formula; system; theory; In–N distance to the leaving group [angstrom]
reaction intermediate for aqueous-phase cleavage of In-N in InF2(H2O)-NHIn(OH)2(H2O) by HF together with H3O⁺, as a cluster model of InN; "3 further explicit waters, etchant at 1 mol/L, its parts already together, a path on which the metal first binds the new group; at this point: with the bond whole and a new group other than water on the metal"; B3LYP-D4/C-PCM; 2.178